Simulation summary

With r2SCAN shifted to the HSE06 gap, we obtain for SrCuBe2F8 (C2/m) a refractive index at long wavelengths of 1.39, an electronic permittivity of 1.92, a refractive index at 589 nm of 1.39, a birefringence at long wavelengths of 0.020, a birefringence at 589 nm of 0.021 and a Abbe number of 120.
Calculations on Ba2PrRuO6 (C2/m) with r2SCAN shifted to the HSE06 gap yield a refractive index at long wavelengths of 2.24, an electronic permittivity of 5.02, a refractive index at 589 nm of 2.37, a birefringence at long wavelengths of 0.026, a birefringence at 589 nm of 0.044 and an onset of direct absorption at 1 per μm of 2.98 eV.
With r2SCAN shifted to the HSE06 gap, we obtain for Ta2RuPdSn2 (I-42d) a refractive index at long wavelengths of 4.27, an electronic permittivity of 18.2, a refractive index at 589 nm of 6.42, a birefringence at long wavelengths of 0.011, a birefringence at 589 nm of 0.213 and an onset of direct absorption at 1 per μm of 1.79 eV.
With r2SCAN+rVV10 shifted to the HSE06 gap, we obtain for Pb4HgBr8 (C2/m) a refractive index at long wavelengths of 2.19, an electronic permittivity of 4.82, a refractive index at 589 nm of 2.32, a birefringence at long wavelengths of 0.052, a birefringence at 589 nm of 0.061 and an onset of direct absorption at 1 per μm of 2.91 eV.
Calculations on perovskite NaVF3 with r2SCAN+U shifted to the HSE06 gap yield a refractive index at long wavelengths of 1.48, an electronic permittivity of 2.18, a refractive index at 589 nm of 1.49, a birefringence at long wavelengths of 0.002, a birefringence at 589 nm of 0.002 and a Abbe number of 67.
With r2SCAN shifted to the HSE06 gap, we obtain for Li2SrSnO4 (I-42m) a refractive index at long wavelengths of 1.81, an electronic permittivity of 3.27, a refractive index at 589 nm of 1.84, a birefringence at long wavelengths of 0.034, a birefringence at 589 nm of 0.038 and a Abbe number of 33.
Calculations on AgRuTeO6 (P-31c) with r2SCAN shifted to the HSE06 gap yield a refractive index at long wavelengths of 2.88, an electronic permittivity of 8.28, a refractive index at 589 nm of 2.36, a birefringence at long wavelengths of 0.279, a birefringence at 589 nm of 0.232 and an onset of direct absorption at 1 per μm of 1.08 eV.
Calculations on HfTa(AsO4)3 (R3c) with r2SCAN shifted to the HSE06 gap yield a refractive index at long wavelengths of 1.71, an electronic permittivity of 2.91, a refractive index at 589 nm of 1.73, a birefringence at long wavelengths of 0.001, a birefringence at 589 nm of 0.001 and a Abbe number of 41.
With r2SCAN shifted to the HSE06 gap, we obtain for Ca5BC4Cl3 (Cmcm) a refractive index at long wavelengths of 2.11, an electronic permittivity of 4.47, a refractive index at 589 nm of 2.32, a birefringence at long wavelengths of 0.316, a birefringence at 589 nm of 0.616 and an onset of direct absorption at 1 per μm of 2.41 eV.
With r2SCAN+rVV10 shifted to the HSE06 gap, we obtain for NaNd4N2I7 (Pna21) a refractive index at long wavelengths of 2.21, an electronic permittivity of 4.87, a refractive index at 589 nm of 2.30, a birefringence at long wavelengths of 0.072, a birefringence at 589 nm of 0.088 and a Abbe number of 17.
With r2SCAN shifted to the HSE06 gap, we obtain for heidornite (Na2Ca3B5O8(SO4)2(OH)2Cl) a refractive index at long wavelengths of 1.61, an electronic permittivity of 2.58, a refractive index at 589 nm of 1.62, a birefringence at long wavelengths of 0.020, a birefringence at 589 nm of 0.021 and a Abbe number of 79.
Calculations on Ni15Ti4O24 (P-3m1) with r2SCAN+U shifted to the HSE06 gap yield a refractive index at long wavelengths of 2.19, an electronic permittivity of 4.82, a refractive index at 589 nm of 2.28, a birefringence at long wavelengths of 0.001, a birefringence at 589 nm of 0.004 and a Abbe number of 16.
With r2SCAN+U shifted to the HSE06 gap, we obtain for LaNiNpO6 (P-31c) a refractive index at long wavelengths of 2.17, an electronic permittivity of 4.72, a refractive index at 589 nm of 2.28, a birefringence at long wavelengths of 0.081, a birefringence at 589 nm of 0.105 and an onset of direct absorption at 1 per μm of 2.55 eV.
Calculations on Ag2HfTe3 (C2/m) with r2SCAN+rVV10 shifted to the HSE06 gap yield a refractive index at long wavelengths of 3.38, an electronic permittivity of 11.4, a refractive index at 589 nm of 3.91, a birefringence at long wavelengths of 0.254, a birefringence at 589 nm of 0.550 and an onset of direct absorption at 1 per μm of 1.30 eV.
Calculations on SrCr2O4 (Pnma) with r2SCAN+U shifted to the HSE06 gap yield a refractive index at long wavelengths of 2.11, an electronic permittivity of 4.43, a refractive index at 589 nm of 2.16, a birefringence at long wavelengths of 0.049, a birefringence at 589 nm of 0.051 and a Abbe number of 31.
With r2SCAN+rVV10 shifted to the HSE06 gap, we obtain for K2NpO2Cl4 (C2/m) a refractive index at long wavelengths of 1.73, an electronic permittivity of 3.01, a refractive index at 589 nm of 1.77, a birefringence at long wavelengths of 0.039, a birefringence at 589 nm of 0.057 and a Abbe number of 31.
With r2SCAN+rVV10 shifted to the HSE06 gap, we obtain for K2LiPuCl6 (P2_1/c) a refractive index at long wavelengths of 1.64, an electronic permittivity of 2.70, a refractive index at 589 nm of 1.66, a birefringence at long wavelengths of 0.009, a birefringence at 589 nm of 0.010 and a Abbe number of 53.
Experimentally, In2S3 (I41/amd) has an electronic permittivity of 6.5. Experimentally, In2S3 (γ, P-3m1) has a refractive index of 3.06 (300 K, As-doped). Calculations on ε-In2S3 with r2SCAN shifted to the HSE06 gap yield a refractive index at long wavelengths of 2.74, an electronic permittivity of 7.50, a refractive index at 589 nm of 3.04, a birefringence at long wavelengths of 0.027, a birefringence at 589 nm of 0.051 and an onset of direct absorption at 1 per μm of 1.87 eV.
Calculations on K2CrF5 (C2/c) with r2SCAN+U shifted to the HSE06 gap yield a refractive index at long wavelengths of 1.45, an electronic permittivity of 2.11, a refractive index at 589 nm of 1.46, a birefringence at long wavelengths of 0.019, a birefringence at 589 nm of 0.020 and a Abbe number of 78.
Calculations on Ta3NbS6 (P6322) with r2SCAN shifted to the HSE06 gap yield a refractive index at long wavelengths of 3.95, an electronic permittivity of 15.6, a refractive index at 589 nm of 3.86, a birefringence at long wavelengths of 0.001, a birefringence at 589 nm of 0.068 and an onset of direct absorption at 1 per μm of 0.80 eV.
Calculations on RbTaOCl4 (C2) with r2SCAN+rVV10 shifted to the HSE06 gap yield a refractive index at long wavelengths of 1.90, an electronic permittivity of 3.63, a refractive index at 589 nm of 1.96, a birefringence at long wavelengths of 0.054, a birefringence at 589 nm of 0.065 and a Abbe number of 22.
Calculations on K4Rh3IrS8 (R-3m) with r2SCAN shifted to the HSE06 gap yield a refractive index at long wavelengths of 2.82, an electronic permittivity of 7.95, a refractive index at 589 nm of 3.27, a birefringence at long wavelengths of 0.574, a birefringence at 589 nm of 0.777 and an onset of direct absorption at 1 per μm of 2.19 eV.
With r2SCAN+U shifted to the HSE06 gap, we obtain for FeAl2SnO6 (P1) a refractive index at long wavelengths of 1.91, an electronic permittivity of 3.65, a refractive index at 589 nm of 1.95, a birefringence at long wavelengths of 0.046, a birefringence at 589 nm of 0.056 and an onset of direct absorption at 1 per μm of 3.55 eV.
Experimentally, CsPbI3 (phase not stated) has a refractive index of 2.46 (at 435 nm). Calculations on alpha-CsPbI3 (Pm-3m) with r2SCAN shifted to the HSE06 gap+SOC yield a refractive index at long wavelengths of 2.58, an electronic permittivity of 6.65, a refractive index at 589 nm of 2.69, an onset of direct absorption at 1 per μm of 0.76 eV, a calculated onset above band gap of 0.31 eV and an onset of direct absorption at 10 per μm of 1.79 eV.
With r2SCAN shifted to the HSE06 gap, we obtain for NbON (P2_1/m) a refractive index at long wavelengths of 2.92, an electronic permittivity of 8.54, a refractive index at 589 nm of 3.16, a birefringence at long wavelengths of 0.268, a birefringence at 589 nm of 0.380 and an onset of direct absorption at 1 per μm of 2.69 eV.
With r2SCAN shifted to the HSE06 gap, we obtain for NdCuW2O8 (P-1) a refractive index at long wavelengths of 2.18, an electronic permittivity of 4.76, a refractive index at 589 nm of 2.30, a birefringence at long wavelengths of 0.259, a birefringence at 589 nm of 0.356 and an onset of direct absorption at 1 per μm of 2.74 eV.
With r2SCAN+rVV10 shifted to the HSE06 gap, we obtain for Rb4AgAuBi2 (C2/m) a refractive index at long wavelengths of 2.80, an electronic permittivity of 7.85, a refractive index at 589 nm of 4.33, a birefringence at long wavelengths of 0.666, a birefringence at 589 nm of 1.518 and an onset of direct absorption at 1 per μm of 2.02 eV.
Calculations on Cs2K2BeAs2 (R-3m) with r2SCAN+rVV10 shifted to the HSE06 gap yield a refractive index at long wavelengths of 2.22, an electronic permittivity of 4.91, a refractive index at 589 nm of 2.54, a birefringence at long wavelengths of 0.175, a birefringence at 589 nm of 0.358 and an onset of direct absorption at 1 per μm of 2.40 eV.
Calculations on K5AgP2 (P6_3/mmc) with r2SCAN+rVV10 shifted to the HSE06 gap yield a refractive index at long wavelengths of 2.37, an electronic permittivity of 5.63, a refractive index at 589 nm of 3.04, a birefringence at long wavelengths of 0.487, a birefringence at 589 nm of 1.071 and an onset of direct absorption at 1 per μm of 1.88 eV.
With r2SCAN+rVV10 shifted to the HSE06 gap, we obtain for C5H8BrCuF2NO2 (P2_1/m) a refractive index at long wavelengths of 1.66, an electronic permittivity of 2.76, a refractive index at 589 nm of 1.69, a birefringence at long wavelengths of 0.284, a birefringence at 589 nm of 0.307 and a Abbe number of 35.
With r2SCAN+rVV10 shifted to the HSE06 gap, we obtain for Sr2SnSe3 (Immm) a refractive index at long wavelengths of 2.84, an electronic permittivity of 8.09, a refractive index at 589 nm of 4.14, a birefringence at long wavelengths of 0.569, a birefringence at 589 nm of 3.321 and an onset of direct absorption at 1 per μm of 1.94 eV.
Calculations on Rb3Li2UCl9 (P-3m1) with r2SCAN+U shifted to the HSE06 gap yield a refractive index at long wavelengths of 1.66, an electronic permittivity of 2.76, a refractive index at 589 nm of 1.68, a birefringence at long wavelengths of 0.007, a birefringence at 589 nm of 0.008 and a Abbe number of 39.